Within HSE, the (110) face of AgHg<sub>2</sub>AlTe<sub>4</sub> (I-42m) (Te termination above 2 Hg, from the bulk band edges) is found to have an EA of 4.6 eV.

Within r²SCAN, the (001) face of Pr<sub>2</sub>TiO<sub>5</sub> (Pnma) (O termination above Pr, from the bulk band edges) (remark: 4f levels left out) is found to have an EA of 1.6 eV.

The (101) surface of Rb2MoS4 (Pnma) (ending in Rb over 2 S, S, Mo, Rb, RbS2 and S, from the bulk band edges) was studied in HSE, where its EA equals 3.2 eV.

Within HSE, the (110) face of cubic double perovskite Pb<sub>2</sub>MgWO<sub>6</sub> (2 O termination above Pb<sub>2</sub>MgWO<sub>2</sub>, from the bulk band edges) is found to have an EA of 3.5 eV.